| compound | case | functional | remark | result |
|---|---|---|---|---|
| aqueous-phase Zr–N bond scission by F⁻ in the model cluster Zr(OH)₃-NHZr(OH)₃ for the oxidised surface of zirconium nitride | 3 further explicit waters, etchant at 1 mol/L, a path on which the metal first binds the new group | LC-ωPBE-D3(BJ)/SMD//B3LYP-D4 | this method missed its lab check; the metal has fewer neighbors than in many solids, so may react far more easily than its film; the metal may hold too few waters; ωB97M-V's barriers on metals are below measured ones; forms with a further bridge, which can be much lower, were left out | Gibbs energy barrier at 25 °C (largest rise from the reactants or any minimum reached first) 60.3 kJ/mol; log10 of the Eyring rate per bond in s⁻¹ (25 °C, 1 mol/L of etchant) 2.2 |
| aqueous cleavage of the P-O bond of PO(OH)2-OSi(OH)3 (a cluster model of phosphosilicate glass) by F⁻ | 3 further explicit waters, etchant at 1 mol/L, associative path | ωB97M-V/SMD//B3LYP-D4 | this method missed its lab check | Gibbs energy barrier at 25 °C (largest rise from the reactants or any minimum reached first) 109.0 kJ/mol; log10 of the Eyring rate per bond in s⁻¹ (25 °C, 1 mol/L of etchant) -6.3; log10 of the second-order Eyring rate constant per bond in L mol⁻¹ s⁻¹ (25 °C, dilute limit) -0.6 |
| aqueous-phase hydrolysis of the Si-N linkage by water in the Si(CH₂SiH₃)(OH)₂-NHSiH₃ cluster representing SiCN | 3 further explicit waters, in pure water, an alternative to the lowest path found, associative path | PBE0-D3(BJ)/SMD//B3LYP-D4 | this method missed its lab check; ωB97M-V's Si-N barriers are far below those from measured etch rates | Gibbs energy barrier at 25 °C (largest rise from the reactants or any minimum reached first) 94.3 kJ/mol |
| the aqueous cleavage of the Si-N bond of Si(NH2)3-NHSiH3 (a cluster model of silicon nitride) by HF2⁻ with NH4⁺ | 3 further explicit waters, etchant at 1 mol/L, its parts already together, associative path | ωB97M-V/SMD//B3LYP-D4 | this method missed its lab check; probably overstates the barrier, as another protonated group would leave first; ωB97M-V's Si-N barriers are far below those from measured etch rates | Gibbs energy barrier at 25 °C (largest rise from the reactants or any minimum reached first, even off the path) 42.7 kJ/mol; log10 of the Eyring rate per bond in s⁻¹ (25 °C, 1 mol/L of preassociated etchant) 5.3 |
| Ge-H bond breaking on germanium with H2O as the attacking species (GeH(GeH₃)F-H cluster, aq.) | 3 further explicit waters, in pure water, associative path | ωB97M-V/SMD//B3LYP-D4 | this method missed its lab check; ωB97M-V's barriers for Ge and SiGe are far above those from measured etch rates | Gibbs energy barrier at 25 °C (largest rise from the reactants or any minimum reached first) 142.3 kJ/mol; log10 of the Eyring rate per bond in s⁻¹ (25 °C, in pure water) -12.1 |
| the aqueous cleavage of the Si-O bond of Si(OSiH3)F2-OSiH3 (a cluster model of SiO2) by acetic acid | 3 further explicit waters, etchant at 1 mol/L, associative path | ωB97M-V/C-PCM//B3LYP-D4 | this method missed its lab check | Gibbs energy barrier at 25 °C (largest rise from the reactants or any minimum reached first) 80.3 kJ/mol; log10 of the Eyring rate per bond in s⁻¹ (25 °C, 1 mol/L of etchant) -1.3 |
| OH⁻ attack on SiHF₂-H in water leading to Si–H cleavage | 3 further explicit waters, etchant at 1 mol/L, an alternative to the lowest path found, associative path | ωB97M-V/SMD//B3LYP-D4 | this method missed its lab check; rough, as a constrained structure stands in for a saddle | Gibbs energy barrier at 25 °C (largest rise from the reactants or any minimum reached first) 89.8 kJ/mol |
| the aqueous cleavage of the Ga-P bond of GaCl2(H2O)-PH2 (a cluster model of GaP) by HF | 3 further explicit waters, etchant at 1 mol/L, a path on which the metal first binds the new group | r²SCAN-D4/SMD//B3LYP-D4 | this method missed its lab check; the metal has fewer neighbors than in many solids, so may react far more easily than its film; the metal may hold too few waters; ωB97M-V's barriers on metals are below measured ones | Gibbs energy barrier at 25 °C (largest rise from the reactants or any minimum reached first) 30.0 kJ/mol; log10 of the Eyring rate per bond in s⁻¹ (25 °C, 1 mol/L of etchant) 7.5 |